{"formula": "Co7Ni6", "sg": "R-3m", "xc": "r²SCAN", "heat of formation [eV atom⁻¹]": 0.1}
{"formula": "monoclinic Ba2W3O10", "sg": "C2/m", "case": "(10-1) slab", "xc": "r2SCAN+rVV10", "vacuum work function [eV]": 4.1}
{"formula": "tetragonal Nb3Al2", "sg": "P4/mbm", "case": "(101) slab", "xc": "r²SCAN", "vacuum work function [eV]": 3.9}
{"formula": "monoclinic Ag2CdGeSe4", "sg": "Pc", "case": "carriers: electrons", "xc": "HSE06 with spin-orbit coupling where it matters, at 300 K", "n-type DOS effective mass md* at the HSE06 level [mₑ]": 0.12}
{"formula": "corundum-type Mg4Nb2O9", "xc": "HSE", "total magnetic moment per atom [μB/atom]": 0.0}
{"formula": "CsNa6Hg4", "sg": "P4/mmm", "xc": "r²SCAN", "D_calc [g/cm³]": 4.33, "decomposition energy (negative if stable) [meV atom⁻¹]": 53, "atomization energy per atom [eV atom⁻¹]": 0.97, "total DOS at the Fermi energy [per eV per atom]": 0.36}
{"formula": "monoclinic Fe5B2", "sg": "C2/c", "case": "(11-3) slab", "xc": "r²SCAN", "vacuum work function [eV]": 4.4}
{"formula": "Ba3TiO5", "sg": "I4/mcm", "xc": "r²SCAN", "shear modulus [GPa]": 38, "E-modulus [GPa]": 98}